Task: estimate the WC result for orthorhombic Si4 Ti2 V1 W1 in Pmm2, orthorhombic.
Answer: average DOS within approximately ±0.2 eV of the Fermi level 0.514 states/eV per atom